TiN (100), bare, reaction [C6H13S]* + MoO2Cl2 → Cl* + [C6H13S]MoO2Cl at a full inhibitor layer of hexanethiol (bound by HexSH → C6H13S* + ½ H2; 5.6 per nm²), less one molecule per cell,, 1.78 nm² cell, gas at 10 Pa by transition-state theory on rev-vdW-DF2//r2SCAN+rVV10 (remark: not checked against measurements; a lower path may exist; from a constrained structure, not a true saddle; its electronic state is in doubt; the top may be a constrained point on the way into the layer; with estimated vibrations) → activation energy for reaction out of the adsorbed state from the Arrhenius equation at 400 °C 2.75 eV, common logarithm of the forward reaction rate coefficient (per second, from the adsorbed state) at 400 °C -5.8, log10(k_rev/s⁻¹) at 400 °C 10.0, log10 of the reactive sticking coefficient at 400 °C -5.3
W (110), bare, reaction Mo(NtBu)2(NMe2)2 → Mo(NtBu)2(NMe2)* + NMe2* (Mo(NtBu)2(NMe2)2 = bis(tert-butylimido)bis(dimethylamido)molybdenum) at a full inhibitor layer of acetic acid (bound by AcOH → C2H3O2* + ½ H2; 7.4 per nm²), 1.48 nm² cell, gas at 10 Pa by transition-state theory on optB88-vdW//r2SCAN+rVV10 (remark: not checked against measurements; from a constrained structure, not a true saddle; the inhibitors move aside, over an unknown barrier; with estimated vibrations) → activation energy for reaction out of the adsorbed state from the Arrhenius equation at 250 °C 7.41 eV, common logarithm of the forward reaction rate coefficient (per second, from the adsorbed state) at 250 °C -62.2, log10 of the reactive sticking coefficient at 250 °C -74.3
amorphous TiO₂ surface bearing 4.1 OH groups per nm², reaction O-H* + Ru(tmm)(CO)3 → O-Ru(CO)3(tmm·H)* (Ru(tmm)(CO)3 = tricarbonyl(trimethylenemethane)ruthenium) at a full inhibitor layer of ethanol (bound by EtOH + OH* → C2H5O* + H2O; 4.1 per nm²), less one molecule per cell,, 1.46 nm² cell, gas at 10 Pa by transition-state theory on ωB97M-V//r2SCAN+rVV10 (remark: not checked against measurements; one patch of a glass that a learned potential made; with estimated vibrations) → activation energy for reaction out of the adsorbed state from the Arrhenius equation at 250 °C 1.63 eV, common logarithm of the forward reaction rate coefficient (per second, from the adsorbed state) at 250 °C -3.2, log10(k_rev/s⁻¹) at 250 °C -1.1, log10 of the forward rate per site in s⁻¹ at 250 °C, ignoring the reverse reaction -10.8
Ru (0001), bare, reaction [C2H3O2]* + HfCp2Cl2 → Cl* + [C2H3O2]Hf(C5H5)2Cl* (HfCp2Cl2 = dichlorobis(cyclopentadienyl)hafnium) at a full inhibitor layer of acetic acid (bound by AcOH → C2H3O2* + ½ H2; 7.6 per nm²), 1.57 nm² cell, gas at 10 Pa by transition-state theory on r2SCAN+rVV10 (remark: not checked against measurements; from a constrained structure, not a true saddle; with estimated vibrations) → activation energy for reaction out of the adsorbed state from the Arrhenius equation at 250 °C 3.59 eV, log₁₀ of the Arrhenius prefactor for the surface reaction starting from the adsorbed state, in s⁻¹, at 250 °C 11.6, common logarithm of the forward reaction rate coefficient (per second, from the adsorbed state) at 250 °C -22.9, log10 of the reactive sticking coefficient at 250 °C -37.1
methylated amorphous SiO₂ as a model for SiOCH, with 2.8 Si–CH₃ nm⁻² and 1.4 OH nm⁻², reaction O-H* + Ru(EtCp)2 → O-Ru(EtCp)* + EtCpH (Ru(EtCp)2 = bis(ethylcyclopentadienyl)ruthenium) at a full inhibitor layer of butanoic acid (bound by nPrCOOH + OH* → C4H7O2* + H2O; 0.7 per nm²), 1.45 nm² cell, gas at 10 Pa by transition-state theory on rev-vdW-DF2//r2SCAN+rVV10 (remark: not checked against measurements; one patch of a glass that a learned potential made; the slab may have a lower form; with estimated vibrations) → activation energy for reaction out of the adsorbed state from the Arrhenius equation at 250 °C 2.27 eV, common logarithm of the forward reaction rate coefficient (per second, from the adsorbed state) at 250 °C -8.6, log10(k_rev/s⁻¹) at 250 °C 7.8, Arrhenius activation energy for product desorption into the gas phase at 250 °C 1.36 eV, log10(k_des/s⁻¹) of the gaseous product at 250 °C 6.1, log10 of the reactive sticking coefficient at 250 °C -23.7
amorphous MoO3 with 4.1 OH per nm² (a model of molybdenum's native oxide), reaction OH* + aniline → NHPh* + H2O, 1.46 nm² cell, gas at 10 Pa by transition-state theory on r2SCAN+rVV10 (remark: this method missed its lab check on sticking probabilities; an electron probably moves on adsorption; an upper limit; one patch of a glass that a learned potential made; the adsorbed molecule is an ion; with estimated vibrations) → activation energy for reaction out of the adsorbed state from the Arrhenius equation at 250 °C 1.41 eV, log₁₀ of the Arrhenius prefactor for the surface reaction starting from the adsorbed state, in s⁻¹, at 250 °C 11.8, common logarithm of the forward reaction rate coefficient (per second, from the adsorbed state) at 250 °C -1.7
wurtzite CoO(0001) with 5.7 bridging OH per nm² (a model of cobalt's native oxide), reaction O-H* + HfCl4 → O-HfCl3* + HCl at a full inhibitor layer of aniline (bound by aniline + OH* → C6H6N* + H2O; 3.6 per nm²), 1.40 nm² cell, gas at 10 Pa by transition-state theory on HSE06-D3(BJ)//r2SCAN+rVV10 (remark: not checked against measurements; a higher saddle may lie on the way; from a constrained structure, not a true saddle; the rate leaves out the wait in a deeper state, so may be far too fast; with estimated vibrations) → activation energy for reaction out of the adsorbed state from the Arrhenius equation at 250 °C 0.93 eV, common logarithm of the forward reaction rate coefficient (per second, from the adsorbed state) at 250 °C 4.1, log10 of the reactive sticking coefficient at 250 °C 0.0
Co (0001), bare, reaction [C4H7O]* + HfCl4 → Cl* + [C4H7O]HfCl3* at a full inhibitor layer of butanal (bound by butanal → C4H7O* + ½ H2; 6.1 per nm²), less one molecule per cell,, 1.47 nm² cell, gas at 10 Pa by transition-state theory on r2SCAN+rVV10 (remark: not checked against measurements; from a constrained structure, not a true saddle; the reference layer relaxed to a lower form; the top may be a constrained point on the way into the layer; with estimated vibrations) → activation energy for reaction out of the adsorbed state from the Arrhenius equation at 250 °C 0.59 eV, log₁₀ of the Arrhenius prefactor for the surface reaction starting from the adsorbed state, in s⁻¹, at 250 °C 12.4, common logarithm of the forward reaction rate coefficient (per second, from the adsorbed state) at 250 °C 6.7, log10(k_rev/s⁻¹) at 250 °C -0.6, log10 of the forward rate per site in s⁻¹ at 250 °C, ignoring the reverse reaction -3.2
a-Si₃N₄ surface bearing 4.3 NH₂ groups and 4.3 NH groups per nm², reaction Ru(dmbd)(CO)3 → Ru(dmbd)(CO)2* + CO (Ru(dmbd)(CO)3 = tricarbonyl(2,3-dimethylbutadiene)ruthenium) at a full inhibitor layer of acetic acid (bound by AcOH + NH2* → C2H3O2* + NH3; 4.3 per nm²), less one molecule per cell,, 1.16 nm² cell, gas at 10 Pa by transition-state theory on rev-vdW-DF2//r2SCAN+rVV10 (remark: not checked against measurements; an unconfirmed saddle; its edge-sharing tetrahedra may be unusually reactive; one patch of a glass that a learned potential made; the slab has a lower form; with estimated vibrations) → activation energy for reaction out of the adsorbed state from the Arrhenius equation at 250 °C 2.06 eV, common logarithm of the forward reaction rate coefficient (per second, from the adsorbed state) at 250 °C -5.7, log10(k_rev/s⁻¹) at 250 °C 6.2, log10 of the reactive sticking coefficient at 250 °C -18.7
Pt (111), bare, reaction Mo(PhEt)2 → Mo(PhEt)* + PhEt* (Mo(PhEt)2 = bis(ethylbenzene)molybdenum), 1.07 nm² cell, gas at 10 Pa by transition-state theory on optB88-vdW//r2SCAN+rVV10 (remark: r2SCAN+rVV10 missed its lab check on sticking probabilities; crowded by its periodic images; from a constrained structure, not a true saddle; its electronic state is in doubt; the adsorbed molecule has a nearly broken bond; with estimated vibrations) → activation energy for reaction out of the adsorbed state from the Arrhenius equation at 250 °C 0.48 eV, common logarithm of the forward reaction rate coefficient (per second, from the adsorbed state) at 250 °C 10.8
amorphous InGaZnO4 with 6.9 OH per nm², reaction Mo(CO)6 → Mo(CO)5* + CO, 1.16 nm² cell, gas at 10 Pa by transition-state theory on HSE06-D3(BJ)//r2SCAN+rVV10 (remark: r2SCAN+rVV10 missed its lab check on sticking probabilities; one patch of a glass that a learned potential made; the slab has a lower form) → activation energy for reaction out of the adsorbed state from the Arrhenius equation at 250 °C 1.16 eV, common logarithm of the forward reaction rate coefficient (per second, from the adsorbed state) at 250 °C 1.8, log10(k_rev/s⁻¹) at 250 °C 6.6, log10 of the reactive sticking coefficient at 250 °C -8.2
amorphous HfO₂ surface bearing 6.7 OH groups per nm², reaction Hf(NMe2)4 → HfC8H24N4(H)* (in which the surface's O-H bond parts, with what it took from the surface in brackets; Hf(NMe2)4 = tetrakis(dimethylamido)hafnium) at a full inhibitor layer of acetylacetone (enol) (bound by Hacac + OH* → C5H7O2* + H2O; 3.3 per nm²), 1.19 nm² cell, gas at 10 Pa by transition-state theory on rev-vdW-DF2//r2SCAN+rVV10 (remark: not checked against measurements; one patch of a glass that a learned potential made; with estimated vibrations) → activation energy for reaction out of the adsorbed state from the Arrhenius equation at 250 °C 1.13 eV, common logarithm of the forward reaction rate coefficient (per second, from the adsorbed state) at 250 °C -2.2, log10(k_rev/s⁻¹) at 250 °C 7.7, log10 of the forward rate per site in s⁻¹ at 250 °C, ignoring the reverse reaction -12.2